Computed values

Compound  Space group  System  Theory  Remark  Result
La$_6$Co$_3$In  P2$_1$/m  -  r2SCAN  -  plasma frequency 1.59 eV; rms band velocity at the Fermi level 2.02 ×10⁵ m/s; ρλ 44.2 ×10⁻¹⁶ Ω m²; lowest free-carrier plasma energy 1.09 eV; plasma frequency along the direction where it is highest 2.02 eV; resistivity × MFP along the best axis 32.2 ×10⁻¹⁶ Ω m²
CrMnNi2  I4/mmm  -  r2SCAN  metallic, and in good metals electrons carry most of the heat  bulk-to-shear modulus ratio 1.56; P-wave velocity V$_P$ 6.09 km s⁻¹; sound velocity v$_T$ (shear mode) 3.58 km s⁻¹; mean sound velocity v$_m$ 3.97 km s⁻¹; T$_{Debye}$ 520 K; κ$_L$,min 1.4 W/(m·K)
CuMnP2S6  C2  -  r2SCAN+rVV10  -  volume per atom 19.7 A^3/atom
CePtSi  I4$_1$md  -  r2SCAN  -  electronic DOS at the Fermi energy 1.01 per eV per atom
SrLa$_2$As$_3$  P-3m1  -  r2SCAN+rVV10  -  interband ε$_2$ averaged over 800–2500 nm 11
ScTiCu$_4$GaAl  P4/mmm  -  r2SCAN  -  imaginary part of the interband dielectric function at 3 eV 15; imaginary part of the interband dielectric function at 5 eV 12
LaRh3Zn2  P6/mmm  -  r2SCAN  -  N_5d(E$_F$) of La in states/(eV·La atom) 0.38; N_4f(E$_F$) of La in states/(eV·La atom) 0.042; N_4d(E$_F$) of Rh in states/(eV·Rh atom) 0.64; N_3d(E$_F$) of Zn in states/(eV·Zn atom) 0.023
C$_{12}$H$_{32}$Br$_2$CuO$_{10}$  P-1  -  r2SCAN+rVV10  -  net magnetization 0.02 Bohr magnetons per atom
CeTe$_2$Br$_2$  C2/m  -  r2SCAN+rVV10 shifted to the HSE06 gap  -  refractive index extrapolated to infinite wavelength 3.58; electronic contribution to the dielectric constant 12.8; optical constant n at 589 nm 2.42; zero-frequency electronic birefringence Δn(0) 1.346; optical anisotropy Δn (589 nm) 2.300; direct absorption onset at α = 1 μm⁻¹ 0.55 eV
NaInPu$_2$Cl$_8$  P2/m  -  r2SCAN+U  -  Na-site V$_{zz}$ 0.90 ×10²¹ V/m²; EFG asymmetry parameter η at the Na site 0.27; magnitude of the Na quadrupole coupling constant 2.27 MHz; highest NQR transition frequency for Na 1.15 MHz; In-site V$_{zz}$ 3.75 ×10²¹ V/m²; EFG asymmetry parameter η at the In site 0.58
C$_6$H$_3$Br$_3$O$_2$  P2$_1$2$_1$2$_1$  -  r2SCAN+rVV10  -  2p orbital population per C atom (occupied states) 2.5; VBM-referenced center of mass of the occupied C 2p partial DOS -5.49 eV; 1s orbital population per H atom (occupied states) 0.5; VBM-referenced center of mass of the occupied H 1s partial DOS -7.46 eV; 2p orbital population per O atom (occupied states) 4.6; VBM-referenced center of mass of the occupied O 2p partial DOS -5.59 eV
Mg$_2$Ir$_5$B$_2$P  P4/mbm  -  r2SCAN  -  electronic DOS at the Fermi energy 0.27 per eV per atom
C$_4$H$_{12}$F$_{10}$N$_2$Th$_2$  P2$_1$/c  -  HSE06  -  calculated min. direct gap 9.06 eV; calculated band gap with SOC 9.02 eV; calculated lowest direct bandgap including spin-orbit interaction 9.02 eV
SrCaAu2In4  Amm2  -  r2SCAN  -  stiffness matrix element C$_{11}$ 86.5 GPa; stiffness matrix element C$_{12}$ 54.0 GPa; stiffness matrix element C$_{13}$ 29.2 GPa; stiffness matrix element C$_{22}$ 107 GPa; stiffness matrix element C$_{23}$ 38.5 GPa; stiffness matrix element C$_{33}$ 96.9 GPa
Y$_6$PdAl$_2$  P4$_2$/mnm  -  r2SCAN  -  4d orbital population per Y atom (occupied states) 2.0; mean energy of the filled yttrium 4d states measured from the Fermi level -1.50 eV; 4d orbital population per Pd atom (occupied states) 9.3; mean energy of the filled palladium 4d states measured from the Fermi level -3.60 eV; 3p orbital population per Al atom (occupied states) 2.5; mean energy of the filled aluminum 3p states measured from the Fermi level -1.75 eV
C$_{18}$H$_{14}$ClNO$_4$  P-1  -  r2SCAN+rVV10  -  formation energy -0.21 eV/atom
La8P3S5  R-3m  -  r2SCAN+rVV10  -  calculated E$_g$ 0.00 eV
SrScAsO  Pmc2$_1$  -  r2SCAN shifted to the HSE06 gap  -  refractive index extrapolated to infinite wavelength 2.43; electronic contribution to the dielectric constant 5.90; optical constant n at 589 nm 2.75; zero-frequency electronic birefringence Δn(0) 0.274; optical anisotropy Δn (589 nm) 0.422; direct absorption onset at α = 1 μm⁻¹ 2.39 eV
Hf$_2$CuZn$_3$  Fmmm  -  r2SCAN  -  real part ε$_1$ of the complex permittivity for 633 nm light -5.2; imaginary permittivity ε″ at 633 nm 17
Sr2Ag4SbAs3  P-4m2  -  HSE06  -  calculated band gap with SOC 0.00 eV
RbTlZn$_2$Cl$_6$  C2/c  -  r2SCAN+rVV10  -  avg. Bader vol. (Rb) 27.0 Å3; avg. Bader vol. (Tl) 30.5 Å3; avg. Bader vol. (Zn) 12.1 Å3; avg. Bader vol. (Cl) 29.6 Å3
K$_3$Tl$_3$CoO$_8$  R-3m  -  r2SCAN  -  density-of-states mass of conduction electrons 0.50 m₀; electron effective density of states (Nc) at room temperature 9e+18 cm⁻³; energy offset of the next same-spin conduction band 1.38 eV; opposite-spin CB edge relative to the overall CB minimum 0.98 eV; valence-band hole effective mass 2.6 m₀; hole density-of-states effective mass 2.7 m₀
ZrVGe  P4/nmm  -  r2SCAN  -  worst-axis resistivity scaling figure of merit ρ$_0$ × λ 48.9 ×10⁻¹⁶ Ω m²
Sr$_4$BiSbN  Cmcm  antimony-121 Mössbauer spectra  r2SCAN+rVV10  -  δ$_{IS}$ (Sb, rel. to InSb) 1.19 mm/s; nuclear quadrupole coupling constant of antimony 0.78 mm/s; Sb-site V$_{zz}$ -1.78 ×10²¹ V/m²; EFG asymmetry parameter η at the Sb site 0.00
K2LiIn3I6  C2/m  -  r2SCAN+rVV10  -  magnitude of the Li quadrupole coupling constant 0.056 MHz; highest NQR transition frequency for Li 0.028 MHz
MgPt  Pm-3m  -  r2SCAN  -  real part ε$_1$ of the complex permittivity for 633 nm light -12; imaginary permittivity ε″ at 633 nm 15
YbRhGe  Pnma  -  r2SCAN  -  plasma frequency 2.56 eV; rms band velocity at the Fermi level 2.15 ×10⁵ m/s; ρλ 17.3 ×10⁻¹⁶ Ω m²; lowest free-carrier plasma energy 1.92 eV; plasma frequency along the direction where it is highest 3.43 eV; resistivity × MFP along the best axis 10.5 ×10⁻¹⁶ Ω m²
NbCrPd$_{14}$  P4/mmm  -  r2SCAN  -  electronic DOS at the Fermi energy 1.05 per eV per atom
Ta$_2$O$_5$  Cm  -  r2SCAN  -  incompressibility 148 GPa
BaTeSe$_3$  Pnma  -  r2SCAN+rVV10  -  slope of E$_g$ versus pressure -61.2 meV/GPa; calculated volumetric deformation potential of the energy gap 1.74 eV; calculated dE_g^dir/d ln V 1.03 eV; bulk modulus of elasticity 28.4 GPa
W$_{10}$GeSi$_5$  I422  -  r2SCAN  -  plasma frequency 3.43 eV; rms band velocity at the Fermi level 3.79 ×10⁵ m/s; ρλ 16.9 ×10⁻¹⁶ Ω m²; lowest free-carrier plasma energy 3.29 eV; plasma frequency along the direction where it is highest 3.50 eV; resistivity × MFP along the best axis 16.3 ×10⁻¹⁶ Ω m²
Cu2AsBr5  P1  -  r2SCAN+rVV10 shifted to the HSE06 gap  -  refractive index extrapolated to infinite wavelength 2.42; electronic contribution to the dielectric constant 5.85; optical constant n at 589 nm 3.40; zero-frequency electronic birefringence Δn(0) 0.560; optical anisotropy Δn (589 nm) 1.888; direct absorption onset at α = 1 μm⁻¹ 2.02 eV